Calculated properties

According to optB88-vdW//rev-vdW-DF2, the loss of one F atom from adsorbed BHF2 to the Ir(100) surface, leaving BHF* and F* (remark: the same calculation in rev-vdW-DF2 missed its lab check; the path may rise further; only an estimate, as no saddle converged; a reactant or product has no intact minimum; further bonds break past the saddle) has a transition-state level on the energy profile, with the gas-phase reactant as zero of -0.23 eV. According to optB88-vdW//rev-vdW-DF2, H2* → 2 H* on dmpd-precovered Ru(10-15) (1.8 dmpd nm⁻²) (1.69 nm² cell, dmpd: 2,4-dimethylpentadienyl) (remark: the same calculation in rev-vdW-DF2 missed its lab check on clean surfaces' barriers; any barrier to entering the layer is left out) has a transition-state level on the energy profile, with the gas-phase reactant as zero of -0.47 eV. According to r²SCAN+rVV10//rev-vdW-DF2, the reaction MoCp2Cl2* → Mo(cyclo[CCHCHCHCH])CpCl2* + H* on Mo(110) precovered with 3.4 C2H5 per nm² (lateral cell area: 1.75 nm²) (remark: the same calculation in rev-vdW-DF2 missed its lab check on clean surfaces' barriers; any barrier to entering the layer is left out; further bonds break past the saddle) has a transition-state level on the energy profile, with the gas-phase reactant as zero of -2.58 eV. According to RPBE//rev-vdW-DF2, the reaction Rh(hfac)(CO)2* → Rh(CF3C(O)CC(CF3)O)(CO)2* + H* on Rh(211) precovered with 1.1 hfac per nm² (1.78 nm² cell, hfac: hexafluoroacetylacetonate) (remark: a lower path, on which other bonds change too, may exist) has a transition-state level on the energy profile, with the gas-phase reactant as zero of 2.48 eV.